Computed values

We ran hybrid DFT (HSE06) on Se incorporated on the O site (SeO) in Hf₁₈.₁₈Si₁₈.₁₈N₁₈.₁₈O₄₅.₄₅ glass (at.%) (mean over sites) (remark: this method failed its lab check in oxides; a learned potential made the glass) and found that its effective on-site correlation energy U at charge +1 is -0.58 eV.
When Co in an interstitial position (Coᵢ) in Ta₂₈.₅₇O₇₁.₄₃ glass (at.%) (mean over sites) is calculated with hybrid DFT (HSE06) (remark: this method failed its lab check; a learned potential made the glass), the effective on-site correlation energy U at charge +2 is 2.74 eV.
We ran hybrid DFT (HSE06) on Cr incorporated on the Al site (CrAl) in Al₂₅Hf₁₂.₅O₆₂.₅ glass (at.%) (mean over sites) (remark: this method failed its lab check; a learned potential made the glass) and found that its effective on-site correlation energy U at charge +2 is 0.42 eV.
We ran hybrid DFT (HSE06) on Cr incorporated on the Al site (CrAl) in Al₄₀O₆₀ glass (at.%) (mean over sites) (remark: this method failed its lab check; a learned potential made the glass) and found that its effective on-site correlation energy U at charge +1 is 1.22 eV and its effective on-site correlation energy U at charge 0 is 2.74 eV.
We ran hybrid DFT (HSE06) on a Cu_{In} center in glassy O-In-Ga-Zn (14.3 at.% In, 14.3 at.% Ga and 14.3 at.% Zn, balance O) (mean of the individual site values) (remark: this method failed its lab check; a learned potential made the glass) and found that its effective on-site correlation energy U at charge -1 is 2.48 eV.
We ran hybrid DFT (HSE06) on Ru on Si's site in amorphous Si3N4 (mean over sites) (remark: this method failed its lab check in oxides; a learned potential made the glass; only 3 of 6 sites gave a value) and found that its effective on-site correlation energy U at charge +1 is 0.72 eV.
When Ir incorporated on the Al site (IrAl) in Al₅₀N₅₀ glass (at.%) (mean over sites) is calculated with hybrid DFT (HSE06) (remark: this method failed its lab check in oxides; a learned potential made the glass), the effective on-site correlation energy U at charge +1 is 0.71 eV, the effective on-site correlation energy U at charge 0 is 0.97 eV and the effective on-site correlation energy U at charge -1 is 0.23 eV.
We ran hybrid DFT (HSE06) on interstitial Ag in amorphous HfO2 (mean over sites) (remark: this method failed its lab check; a learned potential made the glass; only 1 of 6 sites gave a value) and found that its effective on-site correlation energy U at charge +2 is -0.19 eV.
When C on N's site in amorphous Si4O5N2 (mean over sites) is calculated with hybrid DFT (HSE06) (remark: this method failed its lab check in oxides; a learned potential made the glass; HSE06 spreads holes too much in silica), the effective on-site correlation energy U at charge 0 is 2.14 eV.
We ran hybrid DFT (HSE06) on interstitial Cl in amorphous La2O3 (mean over sites) (remark: this method failed its lab check; a learned potential made the glass; only 1 of 5 sites gave a value) and found that its effective on-site correlation energy U at charge 0 is -1.74 eV.
We ran hybrid DFT (HSE06) on Ag in an interstitial position (Agᵢ) in Al₄₂.₈₆N₁₄.₂₉O₄₂.₈₆ glass (at.%) (mean over sites) (remark: this method failed its lab check in oxides; a learned potential made the glass; only 2 of 6 sites gave a value) and found that its effective on-site correlation energy U at charge +1 is 3.35 eV.